We ran ωB97M-V/SMD//B3LYP-D4 with 12 explicit outer waters plus a DLPNO-CCSD(T) correction found without them on ligand substitution in aqueous medium ([TaO(OH)3(H2O)2] + C6H5NO2 ⇄ [TaO(C6H4NO2)(OH)2(H2O)] + 2 H2O) (ligand, in any protonation state: picolinate) (remark: not checked against measurements, and ωB97M-V/SMD's mean absolute error on binding constants is 1.8 log units) and found that its base-10 logarithm of the equilibrium constant at 25 °C is 7.2.

When the aqueous-phase conversion of [Sb(OH)4]⁻ to [SbF(OH)3]⁻ by HF with release of H2O is calculated with ωB97M-V/SMD//B3LYP-D4 with no outer waters (remark: not checked against measurements, and ωB97M-V/SMD's mean absolute error on binding constants is 8.1 log units), the base-10 logarithm of the equilibrium constant at 25 °C is 12.1 and the standard free energy of reaction (ΔG°_r, 25 °C) is -68.9 kJ/mol.